Task: estimate the harmonic transition-state theory on RPBE//rev-vdW-DF2 result for HCOOH(a) → HCO(a) + OH(a) on Ru(0001) precovered with 2.0 × 10¹⁴ CH<sub>2</sub>CHCHCH<sub>2</sub>/cm² (1.02 nm² cell) (remark: an adsorbed state may be short-lived).
Answer: log10 of the reverse rate coefficient in s⁻¹ per surface site at 300 °C, for unit coverages of the reacting species 6.0

Q: What does r2SCAN molecular dynamics give for the recoil ejection of O from the surface of pristine (-111) facet of m-HfO<sub>2</sub> (kick along the outward normal to the O atom, which has 4 O-Hf bonds to the surface and lies 1.94 Å below the highest atom, 1.31 nm² cell at 0 K, one trajectory after a recoil of 13.7 eV)?
A: The increase in potential energy at t = 4.26 fs is 1.34 eV, the increase in potential energy at t = 8.87 fs is 3.50 eV, the increase in potential energy at t = 13.15 fs is 5.25 eV, the increase in potential energy at t = 19.19 fs is 7.13 eV, the increase in potential energy at t = 26.17 fs is 8.59 eV and the increase in potential energy at t = 32.69 fs is 9.44 eV.